Calculated properties

Calculations on Ga2AlP2As (Cm) with GGA-PBE (remark: doubtful: it includes the strain energy of another functional's geometry) yield a ΔEf of -0.44 eV atom⁻¹.